Q: What does optB88-vdW on rev-vdW-DF2 geometries give for an ordered monolayer of the carboxylic acid C8H8O2 (R-COOH → RCOO* + ½ H2, R = benzyl) on bare Cu(111) (4.55 molecules per nm², 2 per cell) (remark: not checked against measurements)?
A: The energy change per molecule on reaction of the gas with the uncoated surface (negative if energy is released) is -1.30 eV.

Q: What does optB88-vdW on rev-vdW-DF2 geometries give for an ordered monolayer of the carboxylic acid C19H38O2 (R-COOH → RCOO* + ½ H2, R = octadecyl) on (111) face of bare palladium (molecular coverage 3.81 nm⁻², 1 per periodic cell) (remark: not checked against measurements; r2SCAN+rVV10's magnetism here may be an artefact)?
A: The energy change per molecule on reaction of the gas with the uncoated surface (negative if energy is released) is -2.48 eV.

Q: What does optB88-vdW on rev-vdW-DF2 geometries give for an ordered monolayer of the aminosilane C8H21NSi (O-H* + R-SiMe2(NMe2) → O-SiMe2R* + HNMe2, R = butyl) on hydroxylated rutile SnO2(110), with 4.7 terminal OH and 4.7 bridging OH per nm² (molecular coverage 2.33 nm⁻², 1 per periodic cell) (remark: not checked against measurements; sensitive to the slab's thickness)?
A: The energy change per molecule on reaction of the gas with the uncoated surface (negative if energy is released) is -1.15 eV.

Q: What does BEEF-vdW on rev-vdW-DF2 geometries give for an ordered monolayer of the amine C4H11N (R-NH2 → RNH2*, R = butyl) on bare monoclinic ZrO2(001) (3.73 molecules per nm², 1 per cell) (remark: not checked against measurements; the surface may rebuild to a lower form)?
A: The energy change per molecule on reaction of the gas with the uncoated surface (negative if energy is released) is -1.24 eV.